Computed values

* methylated amorphous SiO2 (a model of SiOCH), with 2.8 Si-CH3 and 1.4 OH per nm², reaction [C2H3O2]* + Ru(EtCp)(dmpd) → dmpd* + [C2H3O2]Ru(EtCp) (Ru(EtCp)(dmpd) = (2,4-dimethylpentadienyl)(ethylcyclopentadienyl)ruthenium) at a full inhibitor layer of acetic acid (bound by AcOH + OH* → C2H3O2* + H2O; 0.7 per nm²), 1.45 nm² cell: r2SCAN+rVV10 (remark: not checked against measurements; a higher saddle may lie on the way; from a constrained structure, not a true saddle; one patch of a glass that a learned potential made; the slab may have a lower form) ΔE‡ relative to the separated reactants 3.39 eV, ETS − EIS, with the adsorbed state as initial state (IS) 4.06 eV